{"formula": "lead(II) phosphate", "sg": "C2, No. 5", "xc": "GGA-PBE", "formation energy per atom [eV/atom]": -1.87, "experiment": "Pb3(PO4)2 (hexagonal): formation enthalpy -2655 kJ/mol"}
{"formula": "tetragonal barium carbide", "sg": "I4/mmm, No. 139", "xc": "HSE06", "computed smallest valence-to-conduction band separation at the same k-point [eV]": 3.47}
{"formula": "ScFeGa5", "sg": "P4/mmm, No. 123", "xc": "r²SCAN", "formation energy per atom [eV/atom]": -0.36}
{"formula": "Ca3Fe3O8", "sg": "P2/m", "xc": "r2SCAN+U", "magnetic moment [μB per atom]": 0.33}
{"formula": "NaNbSe2", "sg": "P63/mmc, No. 194", "xc": "r2SCAN+rVV10, Reuss's bound at 300 K", "Reuss bulk modulus KR at 300 K (r2SCAN) [GPa]": 67}
{"formula": "MnBeGe", "sg": "P63/mmc", "xc": "r2SCAN+rVV10", "volume per atom [Å³/atom]": 12.7}
{"formula": "K4BaAs2", "sg": "Pnma, No. 62", "xc": "r2SCAN+rVV10", "formation energy per atom [eV/atom]": -0.69}
{"formula": "RaOs2O6", "sg": "P-1, No. 2", "xc": "HSE06", "computed smallest valence-to-conduction band separation at the same k-point [eV]": 1.73, "ρ_calc [g/cm3]": 10.03}
{"formula": "CaAgAs", "sg": "P-62m, No. 189", "xc": "GGA-PBE", "computed energy band gap [eV]": 0.00}
{"formula": "BaSiH2", "sg": "Pnma, No. 62", "xc": "r²SCAN", "ρ_calc [g/cm3]": 3.80, "cohesive energy (E_coh) [eV/atom]": 3.29, "D(EF) [per eV per atom]": 0.044}
{"formula": "CuFeTeSe", "sg": "I212121, No. 24", "xc": "r²SCAN", "formation energy per atom [eV/atom]": -0.21}
{"formula": "ordered YBr0.5Cl2.5", "sg": "Amm2, No. 38", "xc": "r2SCAN+rVV10", "volume per atom [Å³/atom]": 31.1}